Computed values

PBE gives a neutral Hf vacancy defect in ordered Hf<sub>0.5</sub>Zr<sub>0.5</sub>O<sub>2</sub> [Cmmm] (supercell of 24 atoms) (remark: doubtful) a calculated maximum gap around the Fermi energy of 3.176 eV. PBEsol predicts that La2I3Br3 [P3] has a calculated maximum gap around the Fermi energy of 2.603 eV and a calculated E<sub>LUMO</sub> − E<sub>HOMO</sub> of 2.603 eV. LDA gives ordered ZnS<sub>0.5</sub>Se<sub>0.5</sub> [P-4m2] a calculated maximum gap around the Fermi energy of 1.354 eV and a calculated E<sub>LUMO</sub> − E<sub>HOMO</sub> of 1.354 eV. PBE+D3(BJ) gives substitutional Cl on the S site (site 2 of 4) in ZrSnS<sub>4</sub> [P-3m1] (on 1 of 24 sublattice sites) a calculated maximum gap around the Fermi energy of 0.615 eV and a calculated E<sub>LUMO</sub> − E<sub>HOMO</sub> of 0.000 eV.